Computed values

| Compound | Space group | lab value | Functional | Calculated bandgap energy [eV] |
|---|---|---|---|---|
| Mg3Sr4 | No. 139 | - | DFT-r2SCAN | 0.00 |
| KAs | No. 19 | - | r2SCAN+rVV10 | 1.00 |
| Al16Y8PN23 | No. 6 | - | r2SCANh | 2.93 |
| Ta2Hf3Ba4Cs2O16 | No. 139 | - | DFT-HSE06 | 3.51 |
| LiSrCdAsS | P-3m1 | - | DFT-HSE06 | 1.88 |
| Hf2N2Te | No. 71 | - | DFT-HSE06 | 1.12 |
| Cs3LiAgCuTeS2 | P21/m | - | HSE06+D3 | 1.85 |
| MnMg2GeO6 | No. 146 | - | r2SCAN+U | 2.25 |
| KGe3P3 | No. 55 | - | DFT-HSE06 | 1.92 |
| NiHfB2O6 | No. 148 | - | r2SCAN+U | 4.27 |
| Nb5InTe3 | No. 8 | - | r2SCAN+rVV10 | 0.00 |
| BiLi3O4 | No. 136 | - | DFT-HSE06 | 2.72 |
| ordered CaTe0.5Se0.5 | No. 194 | - | DFT-HSE06 | 2.30 |
| InMg8Te6Se3 | No. 1 | - | HSEsol | 1.40 |
| Sr3SnSeS3 | Pm-3m | - | DFT-HSE06 | 1.04 |
| YAlB2O6 | No. 148 | - | DFT-r2SCAN | 6.14 |
| Ca16AuTi15O48 | P-1 | - | r2SCANh | 1.60 |
| MgY2NSe2F | No. 11 | - | DFT-HSE06 | 3.40 |
| Na17BaMg18RhBi17 | Cm | - | DFT-HSE06 | 0.00 |
| kyawthuite (bismuth antimonate) | No. 15 | - | DD-RSH-CAM with spin-orbit coupling | 4.90 |
| SnGa2ZnN4 | No. 36 | - | DFT-HSE06 | 2.05 |
| Mg7Ca2As3P3 | No. 157 | - | DFT-HSE06 | 1.79 |
| TlScSiSeS3 | P21 | - | DFT-HSE06 | 2.88 |
| SbAsS3 | No. 62 | SbAsS3 (amorphous): optical gap = 1.93 eV (film, 298 K, indirect allowed Tauc fit, as-prepared, optical transmission) | DFT-HSE06 | 1.90 |